compound	space group	case	functional	remark	result
SiCl2F on Ni/Si-terminated NiSi(111)	-	-	r2SCAN+rVV10//rev-vdW-DF2	the same calculation in rev-vdW-DF2 missed its lab check	E_form using HF, SiH4, HCl and H2 gases as references -4.15 eV
NH2 adlayer on the Si-terminated Mo5Si3 (110) facet	-	1.01 nm² cell	RPBE//rev-vdW-DF2	not checked against measurements	integral formation energy per adsorbate at 1.0 nm⁻², NH3(g)/H2(g) references -0.76 eV; integral formation energy per adsorbate at 4.0 nm⁻², NH3(g)/H2(g) references -0.54 eV; integral formation energy per adsorbate at 6.0 nm⁻², NH3(g)/H2(g) references -0.40 eV; integral formation energy per adsorbate at 8.0 nm⁻², NH3(g)/H2(g) references -0.17 eV; integral formation energy per adsorbate at 14.9 nm⁻², NH3(g)/H2(g) references 0.57 eV
gas-phase reaction Ti(nPr)(OMe)3 → Ti(OMe)3 + nPr	-	-	PBE0-D3(BJ)	-	length of the Ti-C bond to the dissociating ligand before dissociation 2.081 angstrom; total bond order to the leaving ligand (Wiberg-Mayer analysis) 0.85; relaxed force constant of the bond that breaks 191 N/m; Bader charge of the leaving ligand in the reactant -0.44 e; electronic dissociation energy to unrelaxed fragments 280 kJ mol⁻¹
tetragonal (P42/nmc) ZrO2 with La on 6.25% of the cation sites, compensating vacancies on 1.56% of the O sites and uncompensated vacancies on 1.56% of the O sites	-	stress-free, one quasi-random Zr30La2O62 cell	r2SCAN+rVV10	-	V/N_cation 34.20 Å^3
alpha-Al2O3	R-3c	Sb on Al's site, charge -2, Sb relaxed off the site	PBEsol	-	on-site force constant of Sb along the softest direction 14.8 eV/Å²; on-site IFC of Sb (intermediate axis) 26.1 eV/Å²; Sb self-force constant along the stiffest principal axis 26.1 eV/Å²
MoP (molybdenum phosphide)	P-6m2	vacancy-assisted Cu migration, on Mo's site, paired with a vacancy of Mo	PBEsol on r2SCAN geometries	not checked against measurements; a structure wasn't relaxed in its final electronic state	solute–vacancy binding energy (positive = attractive) 0.14 eV
a-InGaZnO (In:Ga:Zn = 1:1:4)	-	Zn atom (neighbours O at 1.96, 1.96, 1.97 and 2.03 Å; nearest metal Zn at 2.87 Å), defect-free, quenched sample 3	HSE06 ΔSCF on r2SCAN geometries	not checked against measurements; a learned potential made the glass	core-electron binding energy shift ΔCEBE of Zn 2p from the Zn mean in the defect-free film -0.04 eV
IrAl-on-IrAl(110) thermal ALD (Al/Ir-terminated starting surface, IrCl(CO)3 pulse then Al(CH3)3 pulse)	-	doses: 10 Pa for 2 s then 100 Pa for 10 s, with 5 s purges	a mean-field microkinetic model on rev-vdW-DF2 (worse than guessing on published processes)	this model missed its lab check; growth from the precursor alone may be false; the model has no sink for the precursor's carbon, so any that stays limits growth; saturation is unsure, as dense layers rebuild the surface; no growth of IrAl, with solid C favoured; that may be false, as this functional puts deposition too far uphill; not yet steady	net number of Al atoms deposited per unit area per cycle at 100 °C 0.00 atoms/nm²; net number of Ir atoms deposited per unit area per cycle at 100 °C 0.035 atoms/nm²
gas-phase dissociation SiH2Me2 → SiH2Me + CH3	-	-	B2GP-PLYP-D3(BJ)//ωB97X-D3(BJ)	not checked against measurements	bond dissociation energy (BDE) at 0 K 3.75 eV
hydroxylated cubic bixbyite In2O3(111) with 3.4 bridging OH groups per nm²	-	reaction O-H* + O-Sn(NMe2)3* → (O)2Sn(NMe2)2* + HNMe2 (later ligand exchange; following O-H* + Sn(NMe2)4 → O-Sn(NMe2)3* + HNMe2; the grafted Sn is bonded to one O of the surface), 1.78 nm² cell	HSE06-D3(BJ)//r2SCAN+rVV10	r2SCAN+rVV10 missed its lab check on barriers; a higher saddle may lie on the way; the saddle covers only a later part of the step	forward reaction barrier, E_a,fwd 1.19 eV; reverse barrier from the adsorbed products 0.01 eV
Lu2Pt	Pnma	r2SCAN structure, axes b < a < c	HSE06 + Boltzmann transport with a constant mean free path	not checked against measurements	relative resistivity change in a transverse magnetic field (orbital effect, averaged over three axes, B times mean free path of 100 T nm) 2.9 %; relative resistivity change in a transverse magnetic field (orbital effect, averaged over three axes, B times mean free path of 1000 T nm) 64 %; orbital LMR at B × MFP = 100 T nm (mean of three axes) 1.5 %; orbital LMR at B × MFP = 1000 T nm (mean of three axes) 24 %
wurtzite AlN doped with Sc (50% of all cation sites), with the dopants filling adjacent c-planes in sequence	-	stress-free, Al24Sc24N48 cell	LDA	the same calculation in r2SCAN+rVV10 missed its lab check	ordinary component of the high-frequency dielectric tensor, E ⊥ c 5.86; ε∞ (E ∥ c) 5.85
o-ZrO2 (Pca2₁, polar)	-	clamped to the polar phase's (001) plane at +1% biaxial strain, in its own lowest orientation	HSE06 on r2SCAN+rVV10 geometries	not checked against measurements	highest occupied level relative to that of the polar Pca2_1 film, aligned at the anions -0.01 eV; conduction band edge relative to that of the polar Pca21 film, with levels aligned at the anions -0.06 eV
surface reaction CH3N(CH)NH2_ads → CH3NCH_ads + NH2_ads over Co(0001)	-	-	rev-vdW-DF2	this method missed its lab check	E_TS − E_IS, with the adsorbed reactant as initial state 0.43 eV
Ge (Fd-3m) with Al on 0.463% of the Ge sites (2.0×10²⁰ cm⁻³)	-	periodic array of neutral dopants, at the undoped r2SCAN lattice, no spin-orbit coupling, conduction band edge taken at L	TASK on r2SCAN geometries	the same calculation in HSE06 missed its lab check; the band edge that is followed isn't the host's outermost in this method	calculated doping-induced change in the separation of the host-like conduction and valence band edges -0.005 eV
O vacancy in a TaN(001)/monoclinic HfO2(001)/TaN(001) stack	-	4.4 Å from the electrode's outer plane at interface 1, in the monoclinic HfO2, at a site bonded to 3 Hf, 7.5×10¹³ per cm²	r2SCAN	one site in one model; not checked against measurements	defect formation energy for electrons exchanged with the electrode Fermi level, with respect to O2 molecules 6.75 eV; reaction energy for O scavenging from this site by the electrode, interstitial incorporation in its interior (negative = exothermic) 4.45 eV; energy cost of moving oxygen from this site into an existing nitrogen vacancy in the electrode (negative when favourable) 4.04 eV; energy cost of taking O from this site to the nearer interface (negative = energy gain) 0.39 eV
bare (100) facet of TiN	-	etch step *Ti + *NH2 + HBr(g) → *Ti-Br + NH3(g) (HBr turning NH2 into NH3; once the site has reacted with 2 HBr), 1.16 nm² cell	RPBE//r2SCAN+rVV10	not checked against measurements; a barrierless path may exist	activation energy referenced to the starting configuration of the path 0.49 eV; ΔE_TS (relative to the separated reactants) 0.26 eV; reverse barrier from the adsorbed products 1.86 eV; highest overall barrier between any state and a later state, with the desorption step counted 0.49 eV
the gas-phase dissociative ionization e⁻ + ZnS → Zn⁺ + S + 2 e⁻	-	-	B2GP-PLYP-D3(BJ)//ωB97X-D3(BJ)	not checked against measurements	0 K thermochemical threshold energy 10.64 eV
an O vacancy in amorphous In-Ga-Zn oxide (In:Ga:Zn = 3:2:1)	-	174-atom sample no. 5	HISS	a learned potential made the glass; not checked against measurements	minimax barrier for long-range diffusion starting at the lowest-energy site, charge state +2 1.31 eV
the gas-phase dissociative electron attachment e⁻ + ZrCl3(NC4H8) → ZrCl3 + NC4H8⁻	-	ligand: pyrrolidino	PBE0-D3(BJ)//ωB97X-D3(BJ)	not checked against measurements	0 K thermochemical threshold energy 3.31 eV
the aqueous half-reaction [Fe(C2H6O7P2)(H2O)5]⁺ + e⁻ ⇌ [Fe(C2H6O7P2)(H2O)4] + H2O	-	ligand, in any protonation state: 1-hydroxyethane-1,1-diphosphonate	r2SCAN-D4/SMD//B3LYP-D4 with 12 explicit outer waters	the method's mean absolute error on like measurements is 0.30 V	standard potential E° vs. SHE 0.32 V
underdense amorphous InGaZnO4 of density 4.75 g/cm³	-	O atom (bonded to 2 In, 1 Ga and 1 Zn at 1.91 to 2.39 Å), defect-free, quenched sample 5	HSE06 on r2SCAN geometries	such values missed their lab check; a learned potential made the glass	¹⁷O quadrupole coupling C_Q (eQV_zz/h) -2.86 MHz
β-Ga2O3	C2/m	pair made of a missing Ga atom and N replacing O, charge -1, spin 1/2, on the Ga site with 4 O at a mean 1.84 Å and the O site with 3 Ga at a mean 1.87 Å, about C1 symmetry, nucleus: Ga with 6 O at 1.93 to 2.05 Å, 2.9 Å from the atom with the most spin	PBEsol on HSE06 geometries	this charge is never the stable one	e²qQ/h for ⁶⁹Ga -6.75 MHz; spin density integrated over the atom's Voronoi cell 0.005 electrons
two-atom system of uncharged Be and Nb in free space	-	lowest electronic state found, relative to the separate atoms	scalar-relativistic Hartree-Fock	not checked against measurements	interatomic potential at 1.4 Å 8.539 eV; interatomic potential at 1.5 Å 5.937 eV; interatomic potential at 1.6 Å 4.032 eV; interatomic potential at 1.8 Å 1.699 eV; interatomic potential at 2 Å 0.566 eV; interatomic potential at 2.2 Å 0.118 eV
B2 RuAl	-	Mo replacing Al	PBEsol	not checked against measurements	one third of the trace of the isotropic elastic dipole tensor, Tr(P)/3 (positive if the defect expands the lattice) 3.8 eV
orthorhombic Pca2_1 HfO2 with La and Gd on 3.12% and 3.12% of the cation sites and compensating V_O on 1.56% of the O sites	-	stress-free, one quasi-random Hf30LaGdO63 cell	LDA	not checked against measurements	unit-cell parameter a 5.203 angstrom; unit-cell parameter b 4.995 angstrom; cell parameter c 5.033 angstrom
the aqueous cleavage of the Si-O bond of SiF3-OB(OH)2 (a cluster model of borosilicate glass) by water (helped by H3PO4)	-	3 further explicit waters, etchant at 1 mol/L, associative path	PBE0-D3(BJ)/SMD//B3LYP-D4	this method missed its lab check	ΔG‡(25 °C, largest rise from reactants or any earlier minimum) 39.8 kJ mol⁻¹; log10 k (Eyring, per bond, k in s⁻¹, 25 °C, 1 M etchant) 5.8
layered hexagonal (held flat) Al0.75Sc0.25N with B on 8.33% of the cation sites	-	clamped to the wurtzite phase's (0001) plane at +2% biaxial strain, one quasi-random Al32Sc12B4N48 cell	PBEsol	not checked against measurements	energy relative to the wurtzite film 109.4 meV per formula unit
gas-phase dissociative electron attachment e⁻ + Zn(OiPr)2 → Zn(OiPr)⁻ + OiPr	-	-	B2GP-PLYP-D3(BJ)//ωB97X-D3(BJ)	not checked against measurements	0 K thermochemical threshold energy 2.04 eV
gaseous GeI	-	name: iodogermylidyne radical	ωB97M-V//ωB97X-D3(BJ)	not checked against measurements	vertical IE 7.27 eV; adiabatic ionization potential 7.20 eV; EA_ad 1.46 eV
gaseous CoMe(CO)4	-	name: tetracarbonyl(methyl)cobalt	PBE0-D3(BJ)//ωB97X-D3(BJ)	not checked against measurements; the double hybrid and the other functionals disagree	vertical IE 8.40 eV; adiabatic ionization potential 7.63 eV; EA_ad (rearranged anion structure) 1.32 eV
reaction CHOH* → CH* + OH* on Ir(111) precovered with 7.8 CH per nm²	-	1.03 nm² cell	harmonic transition-state theory on RPBE//rev-vdW-DF2	-	log10 k_f(200 °C) in s⁻¹ 2.9; log10 k_f(300 °C) in s⁻¹ 4.6; log10 k_f(400 °C) in s⁻¹ 5.8; log10 k_b (s⁻¹ per site, unit coverages) at 300 °C 5.1